Compound  Space group  Functional  Remark  Formation energy per atom [eV/atom]
W3ReO12  P4/mmm  WC  doubtful: it includes the strain energy of another functional's geometry  -2.03